[r2SCAN] Ca₃Pt₃Al (space group Cmcm): occupation n_5d per Pt atom = 9.3, band center ε_5d − EF of occupied Pt states = -3.42 eV, occupation n_3p per Al atom = 2.4, band center ε_3p − EF of occupied Al states = -3.35 eV
[r2SCAN+rVV10] K3Ac3PaS8 (space group R-3m): occupation n_3p per K atom = 6.0, centre of gravity of the occupied K 3p states with respect to the top of the valence band = -14.66 eV, occupation n_6d per Ac atom = 1.7, occupation n_5f per Ac atom = 0.4, centre of gravity of the occupied Ac 5f states with respect to the top of the valence band = -3.04 eV, occupation n_6d per Pa atom = 2.4
[r2SCAN] Ca4Pd2PtAg (space group R-3m): occupation n_4d per Pd atom = 9.7, band center ε_4d − EF of occupied Pd states = -2.68 eV, occupation n_5d per Pt atom = 9.5, band center ε_5d − EF of occupied Pt states = -2.89 eV, occupation n_4d per Ag atom = 9.9, band center ε_4d − EF of occupied Ag states = -5.13 eV
[r2SCAN] SrCuF4 (space group I4/mcm): occupation n_3d per Cu atom = 9.1, centre of gravity of the occupied Cu 3d states with respect to the top of the valence band = -1.30 eV, occupation n_2p per F atom = 5.7, centre of gravity of the occupied F 2p states with respect to the top of the valence band = -3.04 eV
[r2SCAN+rVV10] Rb3VTe3Se (space group R3m): occupation n_5p per Te atom = 4.8, centre of gravity of the occupied Te 5p states with respect to the top of the valence band = -1.39 eV, occupation n_4p per Se atom = 4.7, centre of gravity of the occupied Se 4p states with respect to the top of the valence band = -2.03 eV
[r2SCAN+U] NiTi3V2(PO4)6 (space group R3): occupation n_3d per Ni atom = 8.2, centre of gravity of the occupied Ni 3d states with respect to the top of the valence band = -3.47 eV, occupation n_3d per Ti atom = 1.9, centre of gravity of the occupied Ti 3d states with respect to the top of the valence band = -6.16 eV, occupation n_3d per V atom = 3.4, centre of gravity of the occupied V 3d states with respect to the top of the valence band = -0.84 eV
[r2SCAN+rVV10] RbKPaCl₆ (space group P3̄1c): occupation n_4p per Rb atom = 6.0, centre of gravity of the occupied Rb 4p states with respect to the top of the valence band = -11.26 eV, occupation n_3p per K atom = 6.0, centre of gravity of the occupied K 3p states with respect to the top of the valence band = -13.98 eV, occupation n_6d per Pa atom = 2.1, occupation n_5f per Pa atom = 1.8
[r2SCAN+rVV10] Ca₅As₂ (space group P1̄): occupation n_4s per As atom = 1.8, band center ε_4s − EF of occupied As states = -10.83 eV, occupation n_4p per As atom = 5.0, band center ε_4p − EF of occupied As states = -2.81 eV